Calculated properties

GaAlN2 (P3m1) by PBE -> static dielectric constant 9.7
Pt3B (Pnma, orthorhombic), on the lattice of Ni3B by r2SCAN -> mean distance to the nearest neighbour 1.990 Å, mean distance from the Pt site to its 2 nearest neighbours 2.003 Å
ilmenite-type MnSnO3 (R-3, rhombohedral), -1.5% biaxial strain in the (0001) plane by MACE-MPA-0 (machine-learned potential) -> energy relative to the unstrained cell 5.536 meV/atom, mean in-plane stress, positive in tension -4.714 GPa
rock-salt ZrB (Fm-3m) by PBE -> bulk modulus 161 GPa